Simulation summary

TaNbPd4 (space group C2/m) | HSE06 | calculated band-gap energy 0.0 eV
trigonal ordered Cd₀.₈₇₅Hg₀.₁₂₅Te (space group P3m1, trigonal) | PBEsol | lowest zone-centre optic mode frequency (negative when imaginary) 13.58 cm^-1 | average κL at 300 K 2.353 W m⁻¹ K⁻¹ | lattice thermal conductivity κ⊥ (normal to c) at 300 K 2.468 W m⁻¹ K⁻¹ | c-axis component of the lattice thermal conductivity tensor at 300 K 2.121 W m⁻¹ K⁻¹ | average lattice thermal conductivity of the isotopically pure crystal at 300 K 2.376 W m⁻¹ K⁻¹
monoclinic K₂Li₂MgZnTe₄ (space group Cm, monoclinic) | r²SCAN | harmonic mean of the directional hole effective masses 0.597 m0 | maximum zone-centre vibrational frequency of the computational cell 351.6 cm^-1 | mixing enthalpy with respect to P3m1 KLiZnTe₂ and P3m1 KLiMgTe₂ 2.472 meV per atom
Rb4HCl3 (space group Cmmm) | LDA | ΔHf -1.8 eV/atom
InGaZnO4 (space group R3m) | r²SCAN | average κL at 300 K 23.34 W m⁻¹ K⁻¹ | lattice thermal conductivity κ⊥ (normal to c) at 300 K 25.51 W m⁻¹ K⁻¹ | c-axis component of the lattice thermal conductivity tensor at 300 K 18.99 W m⁻¹ K⁻¹ | average lattice thermal conductivity of the isotopically pure crystal at 300 K 23.85 W m⁻¹ K⁻¹
Al2NP (space group P-4m2), -0.8% uniaxial strain along [100] | LDA | mean atomic volume 14 Å^3/atom
cubic ScAgZnAl (space group F4̄3m, cubic), +3% biaxial strain parallel to (001) | OFR2 | mean atomic volume 17 Å^3/atom
La2ZnSi (space group Amm2), on the lattice of La2AlSi | r²SCAN | nearest-neighbor distance averaged over all atoms 2.884 Å | mean Zn-site bond distance (CN = 2) 2.551 Å
Cs2MgI2Cl2 (space group I4/mmm) | PBEsol | static dielectric constant 9
LaIrGa3 (space group I4mm) | SCAN | N(E) within ~0.2 eV of EF 0.532 states/eV per atom
tetragonal Pb₂TiSiO₆ (space group P4/mmm, tetragonal) | PBEsol+U (remark: doubtful) | me* 0.66 m0
tetragonal K₂TlVSe₄ (space group I4̄2m, tetragonal), at 1.5 gigapascals | PBEsol (remark: without LO-TO splitting) | highest Γ-point phonon frequency 377 cm^-1
cubic Mg₂PtZn (space group Fm3̄m, cubic) | SCAN+rVV10 | ΔHf -0.7 eV/atom
tetragonal RuCu (space group P4/nmm, tetragonal) | optB86b-vdW | mean atomic volume 13 Å^3/atom
double perovskite Ca₂LaTaO₆ | r2SCAN+D3(BJ)-ATM (remark: doubtful: it includes the strain energy of another functional's geometry) | ΔHf -3.4 eV/atom
LiTl2AlCl6 (space group Fm-3m) | PBEsol (remark: doubtful) | harmonic mean of the directional hole effective masses 1.111 m0
LaTi2In3 (space group P4/mmm), on the lattice of LaSc2In3 | PBEsol | magnetic moment per atom 0.2 μ_B/atom
orthorhombic IrWO₅ (space group Amm2, orthorhombic) | SCAN (remark: doubtful: it includes the strain energy of another functional's geometry) | ΔHf -1.5 eV/atom
ZrSn2S4Se2 (space group P3m1), +3% uniaxial strain along [11-20], other dimensions held | LDA | calculated lowest direct bandgap 0.989 eV
rhombohedral BaSbH (space group R3m, rhombohedral) | RPA@r2SCAN | ΔHf -0.7 eV/atom
triclinic zinc orthovanadate (space group P1̄, triclinic) | PBEsol | ΔHf -2.0 eV/atom
InGa4P2Sb3 (space group R3m), at 2 GPa | r²SCAN | mean atomic volume 26 Å^3/atom
monoclinic ordered Sn₀.₂₅Si₀.₇₅ (space group Cm, monoclinic) | r²SCAN | crystallographic density Dx 3.603 g/cm3 | nearest-neighbor distance averaged over all atoms 2.415 Å | lattice parameter a 13.38 Å | b 4.038 Å | length of lattice vector c 7.027 Å | lattice angle β of the conventional cell 99.81 °
orthorhombic Hf₃V₂In (space group Cmmm, orthorhombic) | r²SCAN (remark: without LO-TO splitting) | highest Γ-point phonon frequency 215 cm^-1
trigonal TaNb₂TiN₄ (space group P3m1, trigonal) | AM05 | N(E) within ~0.2 eV of EF 0.361 states/eV per atom
orthorhombic ScAgAl (space group Amm2, orthorhombic) | SOGGA | mean atomic volume 18 Å^3/atom
cubic ordered ScAl₀.₅In₀.₅ (space group Fm3̄m, cubic), at the lattice parameters of Sc₂ZnIn | AM05 | lowest zone-centre optic mode frequency (negative when imaginary) 179.3 cm^-1
Ag3SbTe4 (space group I-42m) | r²SCAN | crystallographic density Dx 5.972 g/cm3 | nearest-neighbor distance averaged over all atoms 2.775 Å | lattice parameter a 6.460 Å | length of lattice vector c 12.73 Å | mean Ag-site bond distance (CN = 4) 2.781 Å
monoclinic GaAl₃As₃Sb (space group Cm, monoclinic), -1.5% biaxial strain parallel to (100) | WC | mean atomic volume 24 Å^3/atom
Hf2PtAu (space group Cmmm) | MACE-MPA-0 (machine-learned potential) | incompressibility 151 GPa
hexagonal Ca₂SrCl₆ (space group P6̄2m, hexagonal) | r2SCAN+SOC | ΔHf -2.7 eV/atom
monoclinic Y₃BiS₄Se₂ (space group Pm, monoclinic) | HISS+SOC | calculated band-gap energy 2.4 eV